r2SCAN+U predicts that the (11-1) facet of NiNb2O6 (P2_1/c, #14) has a surface energy of 1.04 J/m2.
r2SCAN predicts that the (10-11) facet of Ca2SiO3(CN2) (P-62m, #189) (remark: may be polar) has a surface energy of 1.09 J/m2.
r2SCAN+rVV10 predicts that the (01-12) facet of Mg3Si2Te6 (R-3, #148) has a surface energy of 0.42 J/m2.
r2SCAN predicts that the (102) facet of MoNiB2 (Pnma, #62) (no spin) has a surface energy of 2.95 J/m2.
r2SCAN gives the (0001) facet of Cs4Dy3BiSe2S6 (R-3m, #166) a surface energy of 0.40 J/m2.
r2SCAN predicts that the (10-14) facet of MoO2F2 (R32, #155) has a surface energy of 0.12 J/m2.
r2SCAN predicts that the (11-23) surface of CaGeO3 (R-3) has a surface energy of 0.85 J/m2.
r2SCAN predicts that the (10-10) facet of Sr3Mg2CdZn3Sb6 (P31m, #157) has a surface energy of 0.54 J/m2.
PBEsol gives the (100) facet of NiBeSi (Pnma, #62) (no spin) a surface energy of 1.23 J/m2.
r2SCAN predicts that the (100) surface of SrAc2O4 (I-42d) (remark: may be polar) has a surface energy of 1.42 J/m2.
r2SCAN+D4 predicts that the (001) facet of (BF3)(CF4)2(SeF4) (P1, #1) has a surface energy of 0.08 J/m2.
r2SCAN predicts that the (121) facet of orthorhombic-I ZrO2 has a surface energy of 1.26 J/m2. Measurements on ZrO2 (phase not stated) find a mean surface energy of 0.6 J/m².